DFT results

* orthorhombic CuC2N3 [Cmcm], -1% [001] uniaxial strain: rev-vdW-DF2 (remark: doubtful) hole conductivity effective mass (directional harmonic mean) 1.023 mₑ
* trigonal tin silicide (Sn9Si7) [P3m1], -0.75% isotropic strain within the (0001) plane: DFT-PBEsol electronic DOS in a window of about ±0.4 eV centered on the Fermi energy 0.191 states/eV per atom, strain energy 1.094 meV/atom, mean in-plane normal stress in the tension-positive convention -0.860 GPa
* delta-WN, +4.5% [0001] uniaxial strain: DFT (LDA) theoretical Eg 0.00 eV
* trigonal tungsten molybdenum oxide (WMoO6) [P3m1], P3m1 ordered phase, 67% dissimilar pairs: DFT-HSE06 crystal density 5.576 g/cc, avg. NN distance rNN 1.763 angstrom, a-axis length 5.389 angstrom, unit cell dimension c 13.35 angstrom
* Ti6C2O [P42/mnm]: DFT-r2SCAN electronic DOS in a window of about ±0.4 eV centered on the Fermi energy 0.527 states/eV per atom
* tetragonal cobalt tungsten silicide (Co2WSi3) [P-4m2], -0.8% isotropic strain within the (001) plane: SOGGA mean atomic volume 13.1 Å³ per atom
* Ti3GaC [Pm-3m], -3% biaxial strain in the (001) plane: HSEsol+SOC theoretical Eg 0.00 eV
* hexagonal calcium palladium silicide (CaPd3Si2) [P6/mmm]: SevenNet-l3i5 (machine-learned potential) B0 123 GPa
* monoclinic Mo6MnFeAl4C4 [Cm], +0.8% [010] uniaxial strain: DFT-PBEsol a-axis length 26.48 angstrom, b-axis length 2.995 angstrom, unit cell dimension c 5.135 angstrom, crystal density 7.004 g/cc, avg. NN distance rNN 2.201 angstrom, smallest first-neighbour distance of manganese 1.933 angstrom
* hexagonal SnClI3 [P63mc]: DFT (LDA) (remark: doubtful: it includes the strain energy of another functional's geometry) formation energy from the elements -0.74 eV/atom
* hexagonal niobium indium tin carbide (Nb4InSnC2) [P-6m2]: PET-OMAD-S (machine-learned potential) formation energy from the elements -0.51 eV/atom
* orthorhombic Sc3RhGaAl2SnGe [Ima2]: PET-MAD-S 1.6 (machine-learned potential) B0 93 GPa